First-principles data

We ran ωB97M-V/C-PCM//B3LYP-D4 on aq. H2O2 oxidation of In(OH)2(H2O)-PH2 (In-P bond, InP cluster model) (3 extra explicit H2O, [etchant] = 1 M, multistep oxidation pathway) (remark: this method missed its lab check; includes the metal's uptake of water; the metal may hold too few waters) and found that its relative Gibbs energy of TS4 (2 H transfers, 25 °C, separated reactants taken as zero) is -307.4 kJ mol⁻¹ and its ΔG(TS5, In-P breaking) at 25 °C relative to separated reactants is -309.7 kJ mol⁻¹.
We ran ωB97M-V/C-PCM//B3LYP-D4 on the aqueous cleavage of the Si-Si bond of Si(SiH3)(OH)2-SiH3 (a cluster model of silicon) by HF2⁻ (4 further explicit waters, etchant at 1 mol/L, associative path) (remark: this method missed its lab check; in ωB97M-V/SMD it lies below a neighboring minimum, so is no barrier from that side) and found that its relative Gibbs energy of TS4 (3 H transfers, 25 °C, separated reactants taken as zero) is 25.0 kJ mol⁻¹.